Computed values

Formula, Symmetry, System, Method, Remark, Bulk modulus B0 [GPa]
monoclinic Cd2Mg2S7Zn3, Cm, -, MACE-MPA-0 (machine-learned potential), -, 60
cubic Ba2IrNiO6, Fm-3m, -, CHGNet 0.3.0 (machine-learned potential), -, 128
tetragonal Ag2Ba2O2Se2Zn, I4/mmm, -, SevenNet-0+D3(BJ) (machine-learned potential), -, 64
tetragonal Hg2LiMg3, P4/mmm, -, PET-OMat-S (machine-learned potential), -, 37
tetragonal AlV2, I4/mcm, -, DFT-PBEsol, -, 153
orthorhombic Hf3NP, Cmcm, -, DFT (r2SCAN), -, 194
Co5Ti6, Immm, -, PET-OMat-S (machine-learned potential), -, 150
NTe, Cmcm, started as P21/c, DFT (LDA), -, 48
tetragonal Fe3HfTa2, P4/mmm, -, MACE-MPA-0 (machine-learned potential), -, 176
La3TiAl2O9, P-3m1, -, MACE-MPA-0 (machine-learned potential), -, 196
orthorhombic In2N4ScY, Pmm2, -, MACE-MPA-0 (machine-learned potential), -, 108
monoclinic AgBaBiS3, P21/m, -, MACE-MPA-0 (machine-learned potential), -, 43
tetragonal Fe3Ir4V, I4/mmm, -, DFT-PBEsol, not the ground state; doubtful: it relaxed to a cell whose proportions differ from the given one's by over 8%, 262
Zn2HgSe2Te, Cm, -, Stillinger-Weber (force field), -, 63
monoclinic Co5Ta, C2/m, -, PET-OMat-S (machine-learned potential), -, 188
tetragonal B2Ir2Pb, I4/mmm, -, PET-OMAD-S (machine-learned potential), -, 157